Computed values

* tetragonal Cs2InH5 in No. 123, +2% uniaxial strain along [110], other dimensions held: r2SCAN mean electron mass 0.43 electron masses
* orthorhombic Cd8SeTe7 in No. 25, on the lattice of Hg8SeTe7: r2SCAN mean electron mass 0.09 electron masses
* tetragonal SnSi5N8 in No. 82: GFN1-xTB (tight binding) mean electron mass 0.91 electron masses
* orthorhombic TiSSe in No. 24: optB88-vdW mean electron mass 1.27 electron masses